formula	case	method	remark	transition level ε(2-/0) measured down from the CBM [eV]	transition level ε(1-/0) measured down from the CBM [eV]	transition level ε(2-/1-) measured down from the CBM [eV]
interstitial O2 in a-InGaZnO4 (cooling rate 270 K/ps)	void-adjacent site, q = 0 geometry: triplet O2, d(O–In) = 2.57 Å, no metal bond on the second O	DD-PBE0	a learned potential made the glass; not checked against measurements, and a related check on crystals missed; one site in one model	0.93	1.19	0.67